Computed values

Q: What does EAM (force field) give for tetragonal Fe3Co2Pd (P4/mmm, No. 123) (remark: doubtful: it relaxed to a cell whose proportions differ from the given one's by over 8%)?
A: The modulus of rigidity (Hill average) is 60.49 GPa, the Hill-averaged Young's modulus is 163.3 GPa, the c11 is 220.8 GPa, the c12 is 167.9 GPa, the c13 is 165.7 GPa and the c33 is 195.2 GPa.